first-formed intermediate in the aqueous reaction of HF with the Ta2O5 model cluster TaO(OH)2-OTaO(OH)2 that cleaves the tantalum–oxygen bond, 3 further explicit waters, etchant at 1 mol/L, a path on which the metal first binds the new group; at this point: with the bond whole and a new group other than water on the metal / ωB97M-V/SMD//B3LYP-D4 / Wiberg bond index (WBI) for the Ta-O bond to the departing group: 0.90 / intrinsic atomic orbital (IAO) charge on the Ta center: 2.03 e / q_IAO(leaving O): -0.81 e / Wiberg bond order of the new Ta–F bond: 0.62
second TS in the aqueous Ta-O bond-breaking reaction between HBr and the TaO(OH)2-OTaO(OH)2 cluster model of Ta2O5, 3 further explicit waters, etchant at 1 mol/L, its parts already together, a path on which the metal first binds the new group; at this point: Ta-O breaks / ωB97M-V/SMD//B3LYP-D4 / Wiberg bond index (WBI) for the Ta-O bond to the departing group: 0.05 / intrinsic atomic orbital (IAO) charge on the Ta center: 1.82 e / q_IAO(leaving O): -0.81 e
fourth transition state in the aqueous cleavage of the Ta-O bond of TaO(OH)2-OTaO(OH)2 (a cluster model of Ta2O5) by H2O2 (keeping its O-O bond), 3 further explicit waters, etchant at 1 mol/L, a path on which the metal first binds the new group; at this point: 2 H transfers / ωB97M-V/SMD//B3LYP-D4 / Wiberg bond index (WBI) for the Ta-O bond to the departing group: 0.64 / intrinsic atomic orbital (IAO) charge on the Ta center: 2.01 e / q_IAO(leaving O): -0.84 e
the third intermediate in the aqueous cleavage of the Ta-O bond of TaO(OH)2-OTaO(OH)2 (a cluster model of Ta2O5) by H2SO4, 3 further explicit waters, etchant at 1 mol/L, its parts already together, a path on which the metal first binds the new group; at this point: with the bond whole and a new group other than water on the metal / ωB97M-V/SMD//B3LYP-D4 / Wiberg bond index (WBI) for the Ta-O bond to the departing group: 0.20 / intrinsic atomic orbital (IAO) charge on the Ta center: 2.00 e / q_IAO(leaving O): -0.68 e
first transition state in the aqueous cleavage of the Ta-O bond of TaO(OH)2-OTaO(OH)2 (a cluster model of Ta2O5) by two HF, 3 further explicit waters, etchant at 1 mol/L, its parts already together, a path on which the metal first binds the new group; at this point: Ta-F forms and H transfer / ωB97M-V/SMD//B3LYP-D4 / Wiberg bond index (WBI) for the Ta-O bond to the departing group: 0.86 / intrinsic atomic orbital (IAO) charge on the Ta center: 2.04 e / q_IAO(leaving O): -0.79 e / Wiberg bond index of the forming Ta–F bond: 0.04
second intermediate in the aqueous cleavage of the Ta-O bond of TaO(OH)2-OTaO(OH)2 (a cluster model of Ta2O5) by HO2⁻ (keeping its O-O bond), 3 further explicit waters, etchant at 1 mol/L, a path on which the metal first binds the new group; at this point: with the bond whole and a new group other than water on the metal / ωB97M-V/SMD//B3LYP-D4 / Wiberg bond index (WBI) for the Ta-O bond to the departing group: 0.39 / intrinsic atomic orbital (IAO) charge on the Ta center: 1.88 e / q_IAO(leaving O): -0.82 e
the transition state in the aqueous cleavage of the Ta-O bond of TaO(OH)2-OTaO(OH)2 (a cluster model of Ta2O5) by OH⁻, 3 further explicit waters, etchant at 1 mol/L, hydrolysis; at this point: Ta-O breaks / ωB97M-V/SMD//B3LYP-D4 / Wiberg bond index (WBI) for the Ta-O bond to the departing group: 0.05 / intrinsic atomic orbital (IAO) charge on the Ta center: 1.99 e / q_IAO(leaving O): -0.87 e
transition state in the aqueous cleavage of the Ta-O bond of TaO(OH)2-OTaO(OH)2 (a cluster model of Ta2O5) by water (helped by NH3), 3 further explicit waters, etchant at 1 mol/L, hydrolysis; at this point: Ta-O breaks / ωB97M-V/SMD//B3LYP-D4 / Wiberg bond index (WBI) for the Ta-O bond to the departing group: 0.03 / intrinsic atomic orbital (IAO) charge on the Ta center: 1.93 e / q_IAO(leaving O): -0.85 e
TS1 for Ta–O cleavage by H3PO4 in the Ta2O5 cluster model TaO(OH)2-OTaO(OH)2 in aqueous solution, 3 further explicit waters, etchant at 1 mol/L, a path on which the metal first binds the new group; at this point: Ta-O forms / ωB97M-V/SMD//B3LYP-D4 / Wiberg bond index (WBI) for the Ta-O bond to the departing group: 0.90 / intrinsic atomic orbital (IAO) charge on the Ta center: 2.01 e / q_IAO(leaving O): -0.81 e / Wiberg bond index of the forming Ta–O bond: 0.12
second TS in the aqueous Ta-O bond-breaking reaction between NH3 and the TaO(OH)2-OTaO(OH)2 cluster model of Ta2O5, 3 further explicit waters, etchant at 1 mol/L, a path on which the metal first binds the new group; at this point: Ta-O breaks / ωB97M-V/SMD//B3LYP-D4 / Wiberg bond index (WBI) for the Ta-O bond to the departing group: 0.03 / intrinsic atomic orbital (IAO) charge on the Ta center: 1.92 e / q_IAO(leaving O): -0.81 e